First-principles data

rev-vdW-DF2 gives a single P_Al defect 1.1 Å beneath the Al-terminated Al3Ti(110) surface (remark: this method missed its lab check on pure metals) an E_form(P_Al) with respect to PH3(g) − 3/2 H2(g) and solid Al of -0.83 eV and a ΔE_seg (this site minus the equivalent site at 4.0 Å depth) of 0.22 eV.